| formula | symmetry | method | result |
|---|---|---|---|
| C18H20N2NiO4 | P-1 | r²SCAN+rVV10 | mean atoms-in-molecules (AIM) basin volume for N 10.9 Å^3; mean atoms-in-molecules (AIM) basin volume for H 5.9 Å^3; mean atoms-in-molecules (AIM) basin volume for Ni 11.6 Å^3; mean atoms-in-molecules (AIM) basin volume for C 9.5 Å^3; mean atoms-in-molecules (AIM) basin volume for O 13.8 Å^3 |
| UNi₂P₂ | I4/mmm | r2SCAN meta-GGA | mean atoms-in-molecules (AIM) basin volume for U 18.9 Å^3; mean atoms-in-molecules (AIM) basin volume for Ni 10.9 Å^3; mean atoms-in-molecules (AIM) basin volume for P 15.5 Å^3 |
| InSiP₃ | Pnma | r2SCAN meta-GGA | mean atoms-in-molecules (AIM) basin volume for In 17.5 Å^3; mean atoms-in-molecules (AIM) basin volume for Si 8.9 Å^3; mean atoms-in-molecules (AIM) basin volume for P 25.4 Å^3 |
| Sr₂CuAu₄Ga₃ | P4̄m2 | r2SCAN meta-GGA | mean atoms-in-molecules (AIM) basin volume for Sr 18.9 Å^3; mean atoms-in-molecules (AIM) basin volume for Cu 15.8 Å^3; mean atoms-in-molecules (AIM) basin volume for Au 26.8 Å^3; mean atoms-in-molecules (AIM) basin volume for Ga 16.7 Å^3 |
| Y2Pt6Sn | C2/m | r2SCAN meta-GGA | mean atoms-in-molecules (AIM) basin volume for Y 14.6 Å^3; mean atoms-in-molecules (AIM) basin volume for Pt 20.9 Å^3; mean atoms-in-molecules (AIM) basin volume for Sn 15.4 Å^3 |
| Ac₃Ga₅SnO₁₄ | P321 | r2SCAN meta-GGA | mean atoms-in-molecules (AIM) basin volume for Ga 8.6 Å^3; mean atoms-in-molecules (AIM) basin volume for Ac 22.0 Å^3; mean atoms-in-molecules (AIM) basin volume for Sn 9.8 Å^3; mean atoms-in-molecules (AIM) basin volume for O 14.5 Å^3 |
| MnOF | C2/m | r²SCAN+U | mean atoms-in-molecules (AIM) basin volume for Mn 8.0 Å^3; mean atoms-in-molecules (AIM) basin volume for O 13.0 Å^3; mean atoms-in-molecules (AIM) basin volume for F 12.5 Å^3 |
| CaLaPd₂P₂ | P3̄m1 | r2SCAN meta-GGA | mean atoms-in-molecules (AIM) basin volume for Ca 13.4 Å^3; mean atoms-in-molecules (AIM) basin volume for La 20.7 Å^3; mean atoms-in-molecules (AIM) basin volume for Pd 21.5 Å^3; mean atoms-in-molecules (AIM) basin volume for P 22.8 Å^3 |
| HfTa₃B₄ | Pmm2 | r2SCAN meta-GGA | mean atoms-in-molecules (AIM) basin volume for Hf 12.2 Å^3; mean atoms-in-molecules (AIM) basin volume for Ta 13.5 Å^3; mean atoms-in-molecules (AIM) basin volume for B 10.0 Å^3 |
| ZrVO₄ | P2/c | r²SCAN+U | mean atoms-in-molecules (AIM) basin volume for Zr 9.7 Å^3; mean atoms-in-molecules (AIM) basin volume for V 7.1 Å^3; mean atoms-in-molecules (AIM) basin volume for O 11.4 Å^3 |
| FeV(PO4)2F2 | P-1 | r²SCAN+U | mean atoms-in-molecules (AIM) basin volume for Fe 7.5 Å^3; mean atoms-in-molecules (AIM) basin volume for V 6.0 Å^3; mean atoms-in-molecules (AIM) basin volume for P 2.8 Å^3; mean atoms-in-molecules (AIM) basin volume for O 15.1 Å^3; mean atoms-in-molecules (AIM) basin volume for F 13.4 Å^3 |
| Li₃Mn₅Cr₃O₁₆ | Cm | r²SCAN+U | mean atoms-in-molecules (AIM) basin volume for Li 3.1 Å^3; mean atoms-in-molecules (AIM) basin volume for Mn 6.7 Å^3; mean atoms-in-molecules (AIM) basin volume for Cr 7.7 Å^3; mean atoms-in-molecules (AIM) basin volume for O 12.9 Å^3 |
| VNiP | P6̄2m | r2SCAN meta-GGA | mean atoms-in-molecules (AIM) basin volume for V 9.5 Å^3; mean atoms-in-molecules (AIM) basin volume for Ni 10.7 Å^3; mean atoms-in-molecules (AIM) basin volume for P 15.0 Å^3 |
| Cs₆Au₂I₃Br | C2/m | r²SCAN+rVV10 | mean atoms-in-molecules (AIM) basin volume for Cs 41.4 Å^3; mean atoms-in-molecules (AIM) basin volume for Au 52.4 Å^3; mean atoms-in-molecules (AIM) basin volume for I 63.0 Å^3; mean atoms-in-molecules (AIM) basin volume for Br 49.1 Å^3 |
| La₂AuGe₃ | Fmmm | r2SCAN meta-GGA | mean atoms-in-molecules (AIM) basin volume for La 23.2 Å^3; mean atoms-in-molecules (AIM) basin volume for Au 26.7 Å^3; mean atoms-in-molecules (AIM) basin volume for Ge 23.1 Å^3 |
| LiRaLaS₃ | Pnma | r²SCAN+rVV10 | mean atoms-in-molecules (AIM) basin volume for Li 3.5 Å^3; mean atoms-in-molecules (AIM) basin volume for Ra 31.1 Å^3; mean atoms-in-molecules (AIM) basin volume for La 21.2 Å^3; mean atoms-in-molecules (AIM) basin volume for S 34.4 Å^3 |